DFT-PBEsol run on Ge2SnSiO8 (space group Pm), +1% (001) biaxial strain finished: maximum first-shell bond length around germanium = 1.928 Å, (001) out-of-plane strain = -1.141 %
PBE+U run on Eu2Pd5Ge4 (space group Cmce) finished: formation energy from the elements = -0.68 eV/atom
DFT-r2SCAN run on CrS2 (space group Pa-3) finished: density of states within about 0.4 eV of the Fermi energy = 0.141 states/eV per atom, spin polarization near the Fermi level = -27.99 %, maximum local spin moment = 2.674 μ_B
PET-MAD-S 1.6 (machine-learned potential) run on Ge4Si3C (space group Cm) finished: V/N = 18.7 A^3/atom
DFT-PBEsol run on W2MoO9 (space group Cmmm), -1.5% (010) biaxial strain (remark: doubtful) finished: E_strained − E_unstrained = 11.29 meV per atom
PBE+D4 run on zinc blende CdSe (space group F-43m), -1.5% (111) biaxial strain (remark: without LO-TO splitting) finished: maximum zone-center phonon frequency (no LO-TO splitting) = 175 cm⁻¹; vs experimental value: unstrained CdSe (zincblende, F-43m): zone-centre TO phonon = 169 cm⁻¹ (300 K)
DFT-PBE run on Pb2SnSe3 (space group P-3m1), pressure: 2 GPa finished: cell length a = 4.303 Å, lattice parameter c = 10.55 Å, volumetric mass density = 7.560 g/cm³, mean nearest-neighbor separation = 3.032 Å, smallest first-neighbour distance of lead = 3.062 Å, maximum first-shell bond length around lead = 3.067 Å
DFT-HSE06 run on α-CoSO4 finished: maximum local spin moment = 2.623 μ_B; vs experimental value: ordered moment = 3.3 μB (α, for Co, 4.2 K)